At the DFT-PBEsol level, a (100)-oriented surface of orthorhombic VMnO4 (Cmmm, no. 65) (thickness t = 6.3 Å) shows a γ_surf of 0.64 J m⁻². According to DFT-PBEsol, a (001)-oriented surface of monoclinic ZrS2 (zirconium disulfide) (P21/c, no. 14) (thickness t = 6.2 Å) has a γ_surf of 0.64 J m⁻². At the DFT-PBEsol level, a (10-10)-oriented surface of rhombohedral Hf2CN (R-3m, no. 166) (thickness t = 3.7 Å) (remark: doubtful: it includes the strain energy of another functional's geometry) shows a γ_surf of 3.44 J m⁻². According to PBE+D3, a (11-20)-oriented surface of hexagonal CaKCO3F (P-6m2, no. 187) (thickness t = 12.7 Å) (remark: doubtful: it includes the strain energy of another functional's geometry) has a γ_surf of 0.58 J m⁻². According to MACE-MPA-0 (machine-learned potential), the (010) surface of GeHfO4 (P21/m) (7.8 Å film) has a γ_surf of 0.48 J m⁻². At the DFT-PBE level, a (11-20)-oriented surface of hexagonal InTaS2 (P-6m2, no. 187) (thickness t = 8.3 Å) shows a γ_surf of 1.09 J m⁻². At the EAM (force field) level, a (110)-oriented surface of monoclinic AgAu5 (C2/m, no. 12) (thickness t = 10.9 Å) shows a γ_surf of 1.18 J m⁻². At the revPBE+D3(BJ) level, a (11-20)-oriented surface of rhombohedral ordered Ga0.5Al0.5Sb (R3m, no. 160) (thickness t = 4.3 Å) (remark: doubtful: it includes the strain energy of another functional's geometry) shows a γ_surf of 0.74 J m⁻². At the vdW-DF-cx level, a (001)-oriented surface of Ruddlesden-Popper barium orthostannate (I4/mmm, no. 139) (thickness t = 6.6 Å) shows a γ_surf of 0.74 J m⁻². According to SevenNet-0 (machine-learned potential), the (100) surface of PtNiGeSi (Pmn21) (7.1 Å film) has a γ_surf of 0.97 J m⁻². According to DFT-PBE, a (11-20)-oriented surface of hexagonal BiAgBa (P63/mmc, no. 194) (thickness t = 4.9 Å) (remark: doubtful: it includes the strain energy of another functional's geometry) has a γ_surf of 0.51 J m⁻². According to MACE-MPA-0 (machine-learned potential), a (010)-oriented surface of monoclinic NbTaO5 (P21/m, no. 11) (thickness t = 3.9 Å) has a γ_surf of 0.55 J m⁻². At the SevenNet-l3i5 (machine-learned potential) level, the (100) surface of TaVN2 (Imm2) (5.7 Å film) shows a γ_surf of 2.54 J m⁻². At the RPBE level, the (100) surface of γ-TiCu (P4/nmm) (9.4 Å film) shows a γ_surf of 1.81 J m⁻². At the PET-OMAD-S (machine-learned potential) level, a (110)-oriented surface of monoclinic ordered Sc0.4In0.2Al0.4N (C2/m, no. 12) (thickness t = 8.8 Å) shows a γ_surf of 2.29 J m⁻². According to DFT (LDA), a (11-20)-oriented surface of rhombohedral ordered In0.5Al0.5N (R3m, no. 160) (thickness t = 9.9 Å) (remark: doubtful: it includes the strain energy of another functional's geometry) has a γ_surf of 1.68 J m⁻².